Calculated properties

HISS run on Si(110) surface covered with SiO2, Si dangling bond (backed by three Si, a centre of the Pb family) near the interface, 0.8 Å into the Si from interface 2, total charge 0, reaction: Si• + H2 → Si-H + H (remark: one path at one site in one model; the same calculation in HSE06 missed its lab check) finished: ΔE_rxn (separated reactants → separated products) = 1.15 eV